Au1 Pt4 Zn3 [I4/mmm, no. 139]
functional: PBEsol
calculated E_gap: 0.00 eV

Ge2 P2 Sr1 [R-3m, no. 166]
functional: BEEF-vdW
remark: doubtful: so small a gap may close between the k-points
calculated E_gap: 0.08 eV